Simulation summary

| compound | space group | case | functional | lattice constant a [Å] | lattice constant c [Å] | theoretical density [g/cc] | ⟨d_NN⟩ [Å] | minimum first-shell distance around Mg [Å] | maximum first-shell Mg–neighbour separation r_max [Å] | experiment |
|---|---|---|---|---|---|---|---|---|---|---|
| wurtzite magnesium telluride | P6₃mc | -1.2% isotropic strain within the (0001) plane | DFT-PBEsol | 4.507 | 7.496 | 3.825 | 2.774 | 2.774 | 2.789 | unstrained MgTe (wurtzite, P63mc): a = 4.54, c = 7.39 Å (298 K), density 3.85 g/cm³ |